## V₅WFe₄ (space group P4/mmm)
GGA-PBEsol results
largest spin moment on one atom: 0.897 μB
magnetocrystalline anisotropy (positive for an easy axis): -0.016 meV/atom
magnetocrystalline anisotropy per volume (positive for an easy axis): -0.212 MJ/m³
orbital moment of the most magnetic element: 0.016 μB
shear modulus (Hill average): 75.10 GPa
Young's modulus (Hill average): 203.8 GPa